Simulation summary

Calculations on ScZrCu$_2$ (space group No. 63) with r²SCAN yield a worst-axis resistivity scaling figure of merit ρ$_0$ × λ of 49.7 ×10⁻¹⁶ Ω m² and a spin polarisation of the current of 9 %. Calculations on Ni6SbAs (space group P4/mmm) with r²SCAN yield a worst-axis resistivity scaling figure of merit ρ$_0$ × λ of 14.5 ×10⁻¹⁶ Ω m² and a spin polarisation of the current of 47 %. With r²SCAN, we obtain for Zr$_6$CS$_3$ (space group No. 14) a worst-axis resistivity scaling figure of merit ρ$_0$ × λ of 34.0 ×10⁻¹⁶ Ω m². With r²SCAN, we obtain for Ag$_4$TeF$_{10}$ (space group No. 87) a worst-axis resistivity scaling figure of merit ρ$_0$ × λ of 427 ×10⁻¹⁶ Ω m² and a spin polarisation of the current of -100 %. Calculations on Hf$_2$Ru$_5$GeB$_2$ (space group No. 127) with r²SCAN yield a worst-axis resistivity scaling figure of merit ρ$_0$ × λ of 36.4 ×10⁻¹⁶ Ω m². Calculations on EuCu$_4$P$_3$ (space group No. 123) with r²SCAN yield a worst-axis resistivity scaling figure of merit ρ$_0$ × λ of 20.7 ×10⁻¹⁶ Ω m² and a spin polarisation of the current of -1 %. Calculations on Fe$_2$Ni$_5$Ga (space group No. 69) with r²SCAN yield a worst-axis resistivity scaling figure of merit ρ$_0$ × λ of 13.0 ×10⁻¹⁶ Ω m² and a spin polarisation of the current of 61 %. With r²SCAN, we obtain for MgCoGe2 (space group Cmcm) a worst-axis resistivity scaling figure of merit ρ$_0$ × λ of 21.1 ×10⁻¹⁶ Ω m². With r²SCAN, we obtain for Mg$_3$In$_4$Sn$_2$ (space group No. 15) a worst-axis resistivity scaling figure of merit ρ$_0$ × λ of 15.7 ×10⁻¹⁶ Ω m². With r²SCAN, we obtain for Sc5PdAu4 (space group P4/mmm) a worst-axis resistivity scaling figure of merit ρ$_0$ × λ of 13.1 ×10⁻¹⁶ Ω m². Calculations on Ba2Au4InSn3 (space group P-4m2) with r²SCAN yield a worst-axis resistivity scaling figure of merit ρ$_0$ × λ of 25.1 ×10⁻¹⁶ Ω m². Calculations on TaVMoRu (space group No. 99) with r²SCAN yield a worst-axis resistivity scaling figure of merit ρ$_0$ × λ of 17.0 ×10⁻¹⁶ Ω m². Calculations on Hf$_3$FeZn$_2$ (space group No. 65) with r²SCAN yield a worst-axis resistivity scaling figure of merit ρ$_0$ × λ of 28.3 ×10⁻¹⁶ Ω m² and a spin polarisation of the current of 32 %. With r²SCAN, we obtain for Ti$_2$Ru$_5$GeB$_2$ (space group No. 127) a worst-axis resistivity scaling figure of merit ρ$_0$ × λ of 33.3 ×10⁻¹⁶ Ω m². With r2SCAN+rVV10, we obtain for InAl$_2$SnSe$_6$ (space group No. 15) a worst-axis resistivity scaling figure of merit ρ$_0$ × λ of 219 ×10⁻¹⁶ Ω m². Calculations on Co$_3$Se$_4$ (space group No. 12) with r²SCAN yield a worst-axis resistivity scaling figure of merit ρ$_0$ × λ of 346 ×10⁻¹⁶ Ω m². Calculations on Ca$_6$Au$_2$Sn$_7$ (space group No. 12) with r²SCAN yield a worst-axis resistivity scaling figure of merit ρ$_0$ × λ of 223 ×10⁻¹⁶ Ω m². Calculations on CeCdSn$_2$ (space group No. 123) with r²SCAN yield a worst-axis resistivity scaling figure of merit ρ$_0$ × λ of 15.1 ×10⁻¹⁶ Ω m². Calculations on tetragonal GeAs with r²SCAN yield a worst-axis resistivity scaling figure of merit ρ$_0$ × λ of 82.5 ×10⁻¹⁶ Ω m². With r²SCAN, we obtain for VMn$_2$Ga$_5$ (space group No. 139) a worst-axis resistivity scaling figure of merit ρ$_0$ × λ of 21.6 ×10⁻¹⁶ Ω m² and a spin polarisation of the current of 35 %. Calculations on SnSbAs$_2$ (space group No. 8) with r2SCAN+rVV10 yield a worst-axis resistivity scaling figure of merit ρ$_0$ × λ of 72.2 ×10⁻¹⁶ Ω m². With r²SCAN, we obtain for Sc$_2$CoIr (space group No. 123) a worst-axis resistivity scaling figure of merit ρ$_0$ × λ of 24.5 ×10⁻¹⁶ Ω m² and a spin polarisation of the current of 12 %. Calculations on Ce$_2$AmBi$_3$ (space group No. 164) with r2SCAN+rVV10 yield a worst-axis resistivity scaling figure of merit ρ$_0$ × λ of 76.8 ×10⁻¹⁶ Ω m² and a spin polarisation of the current of 21 %. Calculations on Sc$_3$AuGa$_3$ (space group No. 44) with r²SCAN yield a worst-axis resistivity scaling figure of merit ρ$_0$ × λ of 46.8 ×10⁻¹⁶ Ω m² and a spin polarisation of the current of 10 %.